DFT results

r²SCAN+rVV10 shifted to the HSE06 gap run on CsRbTiS3 (cesium rubidium titanium sulfide) [C2/m, monoclinic] finished: n(0) = 2.02, high-frequency dielectric constant = 4.08, refractive index at 589 nm = 2.14, Δn(λ → ∞) = 0.194, Δn at 589 nm = 0.230, photon energy at which the direct absorption coefficient reaches 1 μm⁻¹ = 2.65 eV
r²SCAN shifted to the HSE06 gap run on Bi2Cu2O2SeS [P4mm, tetragonal] finished: n(0) = 3.21, high-frequency dielectric constant = 10.3, refractive index at 589 nm = 3.77, Δn(λ → ∞) = 0.151, Δn at 589 nm = 0.011, photon energy at which the direct absorption coefficient reaches 1 μm⁻¹ = 1.42 eV
r²SCAN+rVV10 shifted to the HSE06 gap run on K2Pb2TeS2 [C2/m, monoclinic] finished: n(0) = 2.56, high-frequency dielectric constant = 6.54, refractive index at 589 nm = 3.35, Δn(λ → ∞) = 0.790, Δn at 589 nm = 2.152, photon energy at which the direct absorption coefficient reaches 1 μm⁻¹ = 1.91 eV
r²SCAN+rVV10 shifted to the HSE06 gap run on K5CoPoO2 [P4/mmm, tetragonal] finished: n(0) = 1.88, high-frequency dielectric constant = 3.54, refractive index at 589 nm = 2.09, Δn(λ → ∞) = 0.064, Δn at 589 nm = 0.276, photon energy at which the direct absorption coefficient reaches 1 μm⁻¹ = 2.17 eV
r²SCAN+rVV10 shifted to the HSE06 gap run on ThH2Cl2 [R-3m, rhombohedral] finished: n(0) = 2.07, high-frequency dielectric constant = 4.30, refractive index at 589 nm = 2.14, Δn(λ → ∞) = 0.156, Δn at 589 nm = 0.176, Abbe value = 23
r²SCAN+rVV10 shifted to the HSE06 gap run on Rb3KTl2Cl6 [C2/m] finished: n(0) = 1.72, high-frequency dielectric constant = 2.95, refractive index at 589 nm = 1.75, Δn(λ → ∞) = 0.005, Δn at 589 nm = 0.006, Abbe value = 29
r²SCAN shifted to the HSE06 gap run on CdBeSe2 [P-4m2] finished: n(0) = 2.44, high-frequency dielectric constant = 5.96, refractive index at 589 nm = 2.60, Δn(λ → ∞) = 0.081, Δn at 589 nm = 0.070, photon energy at which the direct absorption coefficient reaches 1 μm⁻¹ = 2.52 eV
r²SCAN+rVV10 shifted to the HSE06 gap run on C6H5ClN2O2 [P-1] finished: n(0) = 1.94, high-frequency dielectric constant = 3.75, refractive index at 589 nm = 2.09, Δn(λ → ∞) = 0.673, Δn at 589 nm = 0.925, photon energy at which the direct absorption coefficient reaches 1 μm⁻¹ = 2.78 eV
r²SCAN+rVV10 shifted to the HSE06 gap run on Cs2Pm2PaSe6 (cesium promethium protactinium selenide) [C2/m, monoclinic] finished: n(0) = 2.17, high-frequency dielectric constant = 4.70, refractive index at 589 nm = 2.39, Δn(λ → ∞) = 0.152, Δn at 589 nm = 0.347, photon energy at which the direct absorption coefficient reaches 1 μm⁻¹ = 2.09 eV
r²SCAN shifted to the HSE06 gap run on Na2TmReN4 [Pmn21] finished: n(0) = 2.23, high-frequency dielectric constant = 4.98, refractive index at 589 nm = 2.35, Δn(λ → ∞) = 0.151, Δn at 589 nm = 0.186, Abbe value = 14
r²SCAN+U shifted to the HSE06 gap run on Ba2Co(BO3)2 [C2/m, monoclinic] finished: n(0) = 1.78, high-frequency dielectric constant = 3.18, refractive index at 589 nm = 1.81, Δn(λ → ∞) = 0.037, Δn at 589 nm = 0.039, Abbe value = 52
r²SCAN+rVV10 shifted to the HSE06 gap run on CsRb3I4 [Cmmm] finished: n(0) = 1.70, high-frequency dielectric constant = 2.88, refractive index at 589 nm = 1.73, Δn(λ → ∞) = 0.001, Δn at 589 nm = 0.001, Abbe value = 27
r²SCAN+rVV10 shifted to the HSE06 gap run on Tl2MgTe2 [Ibam] finished: n(0) = 3.10, high-frequency dielectric constant = 9.61, refractive index at 589 nm = 3.90, Δn(λ → ∞) = 0.211, Δn at 589 nm = 0.424, photon energy at which the direct absorption coefficient reaches 1 μm⁻¹ = 1.83 eV
r²SCAN+rVV10 shifted to the HSE06 gap run on C6H12N2O5S [P-1] finished: n(0) = 1.68, high-frequency dielectric constant = 2.81, refractive index at 589 nm = 1.70, Δn(λ → ∞) = 0.207, Δn at 589 nm = 0.228, Abbe value = 37
r²SCAN shifted to the HSE06 gap run on CuPdGaO4 [Imma] finished: n(0) = 3.55, high-frequency dielectric constant = 12.6, refractive index at 589 nm = 3.94, Δn(λ → ∞) = 0.702, Δn at 589 nm = 1.335, photon energy at which the direct absorption coefficient reaches 1 μm⁻¹ = 1.15 eV
r²SCAN+rVV10 shifted to the HSE06 gap run on FrRbH2Cl4 [I422, tetragonal] finished: n(0) = 1.62, high-frequency dielectric constant = 2.63, refractive index at 589 nm = 1.64, Δn(λ → ∞) = 0.085, Δn at 589 nm = 0.091, Abbe value = 48